Computed values

- atomic chlorine on the bare Pt(111) surface, coverage 0.94 per nm²: RPBE (remark: the same calculation in r2SCAN+rVV10 missed its lab check) adsorption energy (negative if bound) -2.30 eV, adsorption energy (against half a free Cl2 molecule) -1.01 eV
- (111) face of bare copper, ordered monolayer of the carboxylic acid C12H22O2 (R-COOH → RCOO* + ½ H2, R = undec-10-enyl): rev-vdW-DF2 (remark: this kind of calculation missed its lab check) packing density with the lowest energy per molecule (out of 3.64, 4.55 and 5.21) 3.64 molecules/nm²
- gaseous InMe2(PH3), name: dimethyl(phosphine)indium: ωB97M-V//ωB97X-D3(BJ) root-mean-square radius of the extra electron's orbital in the fragmented anion 2.3 Å
- gaseous SnCl2(NH2)2, name: diamidodichlorotin: binary-encounter-Bethe (BEB) theory on Hartree-Fock orbitals with an ωB97M-V threshold (remark: not checked against measurements) peak total electron-impact ionization cross section 14.1 Å², electron energy at the peak of the ionization cross section 73 eV
- the reaction Mo((CH3)3CN)2(N(CH3)2)2* → Mo(CH3C(CH2)(CH3)N)((CH3)3CN)(N(CH3)2)2* + H* on Mo(110) precovered with 9.1 H per nm², 1.75 nm² cell: optB88-vdW//rev-vdW-DF2 (remark: the same calculation in rev-vdW-DF2 missed its lab check on clean surfaces' barriers) activation barrier from the adsorbed reactant 1.02 eV, energy of the transition state relative to the gas-phase reactant -3.18 eV, energy of the transition state less that on the clean surface, both relative to the gas 0.64 eV
- Si(111) with a full top-site H termination (one H per top Si atom) after adsorbing 3.5 H per nm², reaction 1/2 H2(g) → H(surface), 1.15 nm² cell: rev-vdW-DF2//r2SCAN+rVV10 (remark: r2SCAN+rVV10 missed its lab check on metals; a rebuilt layer, which a real surface needn't reach) mean reaction energy (from zero up to this coverage) 0.27 eV, mean reaction energy (from 1.7 per nm² up to this coverage) 0.24 eV
- a Si vacancy near the interface of SiO2 on the polar faces of 4H-SiC, 5.8 Å into the 4H-SiC from interface 1, the Si face, (0001), of 4H-SiC against SiO2, at a site bonded to 4 C: hybrid DFT (HSE06) (remark: one site in one model; the defect moves or rebonds away from this site) net spin moment (charge state +1) 1 μB, shortest distance across the vacancy, C-C (charge state +1) 1.52 Å, largest Hirshfeld spin of one atom, on C (charge state +1) 0.47 μB
- monoclinic HfO2, Ca–N complex (Ca_Hf–N_O), charge +1, at a 3-fold site of O, C1 symmetry, atom: the defect's N, with 1 O, 2 Hf and 1 Ca as neighbours: DFT (r2SCAN) single-atom (Einstein) wavenumber (stiffest axis, with all other atoms held) 1032 cm-1, single-atom (Einstein) wavenumber (middle axis, with all other atoms held) 404 cm-1, single-atom (Einstein) wavenumber (softest axis, with all other atoms held) 291 cm-1
- gaseous InMeCl⁻, singlet, anion of: chloro(methyl)indium: ωB97X-D3(BJ) zero-point energy 0.934 eV, lowest harmonic wavenumber 70 cm-1, highest harmonic wavenumber 3092 cm-1
- (10-18)/(10-18) symmetric tilt interface with common [1-210] axis between two grains of hcp Ru: DFT (PBEsol) (remark: not checked against measurements; the cut leaves faces that lie above the crystal's plain ones) work of separation 5.26 J/m²
- W(C2H5)F2* → WF2* + C2H5* on W(110): rev-vdW-DF2 (remark: this method puts whole depositions too far uphill) reaction energy (each species adsorbed separately) -0.37 eV
- amorphous SiO2 with 4.1 OH per nm², etch step (*O)SiF3 + PF3(g) → *OPF2 + SiF4(g) (PF3 breaking the last Si-O back bond; once the site has reacted with 2 HF), at the Si that starts bonded to F at 1.56, F at 1.57, F at 1.57 and O at 1.60 Å, whose 1.60 Å bond breaks, 1.45 nm² cell: transition-state theory on r2SCAN+rVV10 (remark: this method missed its lab check on barriers; a higher saddle may lie on the way; one patch of a glass that a learned potential made; one site of one small amorphous model; the surface is metastable, as it has a lower form) log10 of the rate of crossing the barrier in s⁻¹ (from the gas at 1 Torr, per free site, 25 °C) -23.5, log10 of the rate of crossing the barrier in s⁻¹ (from the gas at 1 Torr, per free site, 250 °C) -13.2, log10 of the rate of crossing the barrier in s⁻¹ (from the gas at 1 Torr, per free site, 600 °C) -7.5, log10 of the rate constant of crossing the barrier in s⁻¹ (from the adsorbed state, 25 °C) -18.2, log10 of the rate constant of crossing the barrier in s⁻¹ (from the adsorbed state, 250 °C) -5.4, log10 of the rate constant of crossing the barrier in s⁻¹ (from the adsorbed state, 600 °C) 1.3